First-principles data

a-InGaZnO4 (cooling rate 3 K/ps), Zn atom (neighbours O at 1.90, 1.93 and 2.04 Å; H at 1.71 Å; nearest metal Zn at 2.79 Å; 1.71 Å from the defect) at interstitial H (charge 0; as H on metal; nearest metals Zn at 1.7 Å, Zn at 1.7 Å, Ga at 2.8 Å, In at 3.1 Å and In at 3.2 Å)
functional: LAK on r²SCAN geometries
remark: a learned potential made the glass; the structure isn't a minimum in HSE06; the isotropic part lacks core polarization; this form is never the stable one in HSE06
isotropic ⁶⁷Zn hyperfine coupling constant: 1.0 MHz
principal value of A(⁶⁷Zn) with the smallest magnitude: -1.0 MHz
⁶⁷Zn hyperfine coupling Ayy (intermediate-magnitude principal value): -11.5 MHz
principal ⁶⁷Zn hyperfine coupling constant of largest magnitude: 15.4 MHz